Computed values

InGaAl2O6 [C2/c]
functional: DD-r²SCANH with spin-orbit coupling
calculated band gap: 5.06 eV

Ho3GaTe2 [Immm]
functional: r²SCAN+rVV10
shear modulus: 38 GPa
Young's modulus: 96 GPa

RbLuO2 [R-3m]
functional: HSE
calculated band gap: 5.02 eV

P2H [C2/m], window: 120 400
functional: perturbation theory for the Raman spectrum (r²SCAN, on optB88-vdW's modes)
scattering efficiency of the strongest Raman line between 120 and 400 cm⁻¹: 2580.5 10⁻⁹ per cm and steradian
scattering efficiency of all the Raman lines between 120 and 400 cm⁻¹, longitudinal ones aside: 4859.9 10⁻⁹ per cm and steradian
share of the strongest Raman line between 120 and 400 cm⁻¹ in the spectrum's area: 15 %

Eu2AsCl [R-3m]
functional: r²SCAN
largest atomic moment: 6.83 μB
magnetisation: 1.43 T
lead of parallel spins over the best other order: 13 meV per magnetic atom

AgCoF6 [P-1]
functional: r²SCAN+U
largest atomic moment: 2.97 μB
magnetisation: 0.00 T
lead of parallel spins over the best other order: -3 meV per magnetic atom

BaC4O4 [I4/mcm]
functional: r²SCAN
highest vibration at Γ, without the longitudinal shift: 1820 cm⁻¹
scattering efficiency of the strongest Raman line between 120 and 400 cm⁻¹: 314.6 10⁻⁹ per cm and steradian
share of the strongest Raman line between 120 and 400 cm⁻¹ in the spectrum's area: 30 %
scattering efficiency of all the Raman lines between 120 and 400 cm⁻¹, longitudinal ones aside: 720.9 10⁻⁹ per cm and steradian

chalcopyrite BeSnAs2, (101) surface plane
functional: r²SCAN
surface energy: 0.83 J/m2

MgGa2Te4 [I-4]
functional: r²SCAN+rVV10
lattice thermal conductivity in its best direction at 300 K by the Boltzmann equation in r2SCAN: 5.02 W/(m K)

CoPt3O6 [Cmmm], temperature: 300
functional: Boltzmann equation in PET-OMat, on a structure that the potential relaxed and DFT didn't
mean width of the phonons, as a share of their frequency, at 300 K by the Boltzmann equation in a learned potential: 0.72 %
share of the lattice thermal conductivity that is tunnelling between modes at 300 K by the Boltzmann equation in a learned potential: 0.52 %
share of the heat-carrying phonons' scattering that is by four-phonon collisions at 300 K by the Boltzmann equation in a learned potential: 6.4 %
free path beyond which half of the heat is carried at 300 K by the Boltzmann equation in a learned potential: 111.2 nm

TiIr3Al2 [P4/mmm]
functional: r²SCAN
bulk modulus: 250 GPa

AlTi2O5 [Cmcm]
functional: HSE
calculated band gap: 0.40 eV